As measured, Fe2O3 (R-3c) has a band gap of 2.2 eV (hematite, direct). We ran HSE06 with 12% exact exchange on α-Fe2O3 (R-3c) (share: 12) and found that its band gap by HSE06 with 12% exact exchange is 1.92 eV.